DFT results

According to ωB97M(2)//ωB97M-V, the gas-phase reaction W(NtBu)2(OtBu)2 → W(NtBu)2(OH)(OtBu) + Me2C=CH2 (remark: not checked against measurements) has a ΔH‡ (298 K), one step of 223.8 kJ/mol.